DFT results

Compound & Space group & System & Method & Remark & γ_surf [J/m^2] & experimental value \\
\hline
(110) Al₂RuCo surface & P4/mmm & 4.1 Å film & PBEsol & - & 2.6 & - \\
(001) cotunnite-type BaBr₂ surface & - & 4.9 Å film & r2SCAN & - & 0.1 & - \\
SrCdSi3 & I4mm & (100) surface, 7.0 Å film & revPBE+D3(BJ) & doubtful: it includes the strain energy of another functional's geometry & 0.9 & - \\
(101) TlNi₂S₂ surface & I4/mmm & 3.6 Å film & r2SCAN & doubtful: it includes the strain energy of another functional's geometry & 0.4 & - \\
(001) Sn₂AgMg₂ surface & I4₁/amd & 10.5 Å film & PET-OMat-S (machine-learned potential) & - & 0.6 & - \\
(100) AlB₂N₃ surface & I4̄m2 & 5.4 Å film & PW91 & doubtful: it includes the strain energy of another functional's geometry & 0.5 & - \\
L12 TiZn3 & Pm-3m & (111) surface, 17.8 Å film & WC & doubtful: it includes the strain energy of another functional's geometry & 1.6 & - \\
FeCoB2 & Pmc21 & (010) surface, 11.7 Å film & PBEsol & - & 3.5 & - \\
(112̄0) CuLiHBr surface & R3m & 3.8 Å film & PET-OMat-S (machine-learned potential) & - & 0.1 & - \\
(001) AgW₂ surface & Fmmm & 13.9 Å film & WC & doubtful: it includes the strain energy of another functional's geometry & 4.0 & - \\
(010) MoIrO₅ surface & Amm2 & 9.8 Å film & revPBE & doubtful: it includes the strain energy of another functional's geometry & 0.5 & - \\
(110) RbCsGeF₆ surface & F4̄3m & 6.4 Å film & PBE & - & 0.1 & - \\
AuSbTe2 & R3m & (11-20) surface, 6.2 Å film & RPBE & doubtful: it includes the strain energy of another functional's geometry & 0.1 & - \\
(010) delta-PbCsI₃ surface & - & 7.1 Å film & r2SCAN & doubtful: it includes the strain energy of another functional's geometry & 0.2 & - \\
CaSrF4 & R-3m & (11-20) surface, 4.0 Å film & PBEsol & - & 0.5 & - \\
Be2YN2Br & P-6m2 & (11-20) surface, 4.7 Å film & PET-OMat-S (machine-learned potential) & doubtful: the cells may differ in a second way, such as a distortion that only some of them made, so their differences needn't come from the stated change & 0.2 & - \\
Ti2AgIn & P4mm & (110) surface, 9.3 Å film & optB88-vdW & doubtful: it includes the strain energy of another functional's geometry & 1.3 & - \\
(110) NiCoFe₂ surface & P4/mmm & 6.0 Å film & BLYP & doubtful: it includes the strain energy of another functional's geometry & 1.5 & - \\
4H-Ag & P63/mmc & (10-10) surface, 4.9 Å film & PBEsol & - & 1.0 & Ag (Fm-3m): mean surface energy 1.14 J/m² (crystal-vapor) \\
LuGa3 & Pm-3m & (111) surface, 9.6 Å film & PBEsol & - & 1.1 & - \\
(010) ordered Ge₀.₅Sn₀.₅O₂ surface & Cmmm & 10.0 Å film & MACE-MPA-0 (machine-learned potential) & - & 1.1 & - \\
(100) Ni₂Pd₃Co surface & C2/m & 6.4 Å film & PET-OMat-S (machine-learned potential) & - & 1.4 & - \\
(100) GeTiO₄ surface & P4̄2₁m & 6.8 Å film & MACE-MPA-0 (machine-learned potential) & - & 0.8 & - \\
TaP & P-6m2 & (11-20) surface, 13.1 Å film & SCAN & doubtful: it includes the strain energy of another functional's geometry & 2.8 & - \\
AgO4I & I-42m & (100) surface, 7.8 Å film & r2SCAN & doubtful: it includes the strain energy of another functional's geometry & 0.2 & - \\
(112̄0) AlGaInP₃ surface & P3m1 & 4.0 Å film & PET-MAD-S 1.6 (machine-learned potential) & - & 0.7 & - \\
(0001) Mo₂As₂O surface & R3̄m & 18.9 Å film & r2SCAN & doubtful: it includes the strain energy of another functional's geometry & 0.5 & - \\
(100) Bi₂MnCa surface & P4/nmm & 6.8 Å film & PET-OMat-S (machine-learned potential) & not the ground state & 0.5 & - \\
(112̄0) ZrHfCN surface & R3m & 8.1 Å film & SevenNet-l3i5 (machine-learned potential) & - & 2.7 & - \\
(100) PbSbO₂Br surface & I4mm & 7.9 Å film & PBE & - & 0.3 & - \\
(112̄0) TiO₂ surface & P6₂22 & 9.5 Å film & r2SCAN+D3(BJ)-ATM & doubtful: it includes the strain energy of another functional's geometry & 0.7 & TiO2 (rutile, P42/mnm): mean surface energy 2.2 J/m² (anhydrous surface) \\
(001) WC surface & Cmcm & 4.5 Å film & PBEsol & - & 3.8 & WC (P-6m2): mean surface energy 2.8 J/m² \\